Calculated properties

(100) intermetallic K2SnBi surface (Pbcm), Sn-terminated, with K beneath | r2SCAN+rVV10 | work function: 2.46 eV